DFT results

Within r2SCAN+rVV10, a Cl atom (bonded to In; accepting 2 H bonds from O) of intact adsorbed InMe2Cl on (101) surface of α-cristobalite SiO₂ with a single-silanol density of 4.9 nm⁻² (surface coverage 0.61 nm⁻²) is found to have a d(Cl–In) of 2.49 Å, a shortest H···acceptor distance among hydrogen bonds accepted from O of 2.14 Å and a vertical distance above the highest heavy atom of the adsorbate-free surface of 1.7 Å.